Simulation summary

Formula & Case & Method & Remark & Force on the projectile [eV/Å] & Distance from the projectile to the nearest Al atom [Å] & Depth of the projectile (below the host's highest atom, negative above it) [Å] & Kinetic energy of the projectile [eV] \\
\hline
bare amorphous Al2O3 & one impact of a neutral 50 eV Ar atom, incident along the normal, aimed at a point 0.1 Å from the highest Al atom, on a line that passes 0.10 Å from Al 0.5 Å below the top and 1.69 Å from O at the top, slab at 0 K, at the moment of the greatest force on the projectile & r2SCAN molecular dynamics & one trajectory, not a mean; a learned potential made the glass & 93.8 & 1.33 & -0.65 & 13.12 \\